- potassium chlorate(VII) (KClO4) (Pnma, no. 62): r2SCAN (remark: of the electrons alone, at long wavelengths) refractive index anisotropy (Δn) 0.00400
- calcite calcium carbonate: r2SCAN (remark: of the electrons alone, at long wavelengths) refractive index anisotropy (Δn) 0.170; vs lab value: size of the birefringence = 0.17 (calcite, visible)